Calculated properties

r2SCAN-D4/SMD//B3LYP-D4 with no outer waters predicts that the aqueous conversion of [Ge(C2H2O3)(OH)3]⁻ (trigonal bipyramidal, singlet, ligand bound by 1 alcohol O and 1 carboxyl O) to [Ge(C2H3O3)(OH)4]⁻ (trigonal bipyramidal, singlet, ligand bound by 1 carboxyl O, protonated at alcohol O) (balanced by liquid water; ligand, in any protonation state: glycolate) (remark: not checked against measurements) has a change in standard Gibbs free energy at 25 °C of 26.0 kJ mol⁻¹. LC-ωPBE-D3(BJ)/SMD//B3LYP-D4 with no outer waters predicts that the aqueous conversion of [Hg(C2H7NO)(OH)]⁺ (distorted T-shaped, singlet, ligand bound by 1 alcohol OH and 1 amine N, protonated at coordinated alcohol O) to [Hg(C2H7NO)(OH)(H2O)]⁺ (T-shaped, singlet, ligand bound by 1 amine N, protonated at alcohol O) (balanced by liquid water; ligand, in any protonation state: ethanolamine) (remark: not checked against measurements) has a change in standard Gibbs free energy at 25 °C of 15.2 kJ mol⁻¹. LC-ωPBE-D3(BJ)/SMD//B3LYP-D4 with no outer waters predicts that the aqueous conversion of [Ga(C5H7NO4)(H2O)3]⁺ (octahedral, singlet, ligand bound by 1 amine N and 2 carboxyl O) to [Ga(C5H8NO4)(OH)(H2O)2]⁺ (octahedral, singlet, ligand bound by 1 amine N and 2 carboxyl O, protonated at carboxyl O) (balanced by liquid water; ligand, in any protonation state: L-glutamate) (remark: not checked against measurements) has a change in standard Gibbs free energy at 25 °C of 6.9 kJ mol⁻¹. r2SCAN-D4/SMD//B3LYP-D4 with no outer waters predicts that the aqueous conversion of [Cu(C2H6O2)(H2O)2]⁺ (distorted T-shaped, singlet, ligand bound by 1 alcohol OH, protonated at alcohol O and coordinated alcohol O) to [Cu(C2H6O2)(H2O)]⁺ (T-shaped, singlet, ligand bound by 2 alcohol OH, protonated at coordinated alcohol O ×2) (balanced by liquid water; ligand, in any protonation state: ethylene glycol) (remark: not checked against measurements) has a change in standard Gibbs free energy at 25 °C of -1.6 kJ mol⁻¹. r2SCAN-D4/SMD//B3LYP-D4 with no outer waters gives the aqueous conversion of [TeO2F2]²⁻ (seesaw, singlet) to [TeOF2(OH)2]²⁻ (square pyramidal, singlet) (balanced by liquid water) (remark: not checked against measurements) a change in standard Gibbs free energy at 25 °C of 19.7 kJ mol⁻¹. r2SCAN-D4/SMD//B3LYP-D4 with no outer waters predicts that the aqueous conversion of [Pd(C2H4NO2)2] (square planar, singlet, ligand bound by 2 amine N and 2 carboxyl O) to [Pd(C2H4NO2)2(H2O)] (square planar, singlet, ligand bound by 2 amine N and 1 carboxyl O) (balanced by liquid water; ligand, in any protonation state: glycinate) (remark: not checked against measurements) has a change in standard Gibbs free energy at 25 °C of 33.4 kJ mol⁻¹. ωB97M-V/SMD//B3LYP-D4 with 12 explicit outer waters and a learned potential's vibrations predicts that the aqueous conversion of [V(C3H2O4)(H2O)4]⁺ (octahedral, triplet, ligand bound by 2 carboxyl O) to [V(C3H3O4)(OH)(H2O)4]⁺ (octahedral, triplet, ligand bound by 1 carboxyl O, protonated at carboxyl O) (balanced by liquid water; ligand, in any protonation state: malonate) (remark: not checked against measurements; unsure by about 10 kJ/mol) has a change in standard Gibbs free energy at 25 °C of 16.0 kJ mol⁻¹. ωB97M-V/SMD//B3LYP-D4 with 12 explicit outer waters and a learned potential's vibrations predicts that the aqueous conversion of [Ce(C8H4O4)(H2O)8]⁺ (tricapped trigonal prismatic, doublet, ligand bound by 1 carboxyl O) to [Ce(C8H4O4)(H2O)6]⁺ (square antiprismatic, doublet, ligand bound by 2 carboxyl O) (balanced by liquid water; ligand, in any protonation state: phthalate) (remark: not checked against measurements; unsure by about 10 kJ/mol) has a change in standard Gibbs free energy at 25 °C of 16.0 kJ mol⁻¹.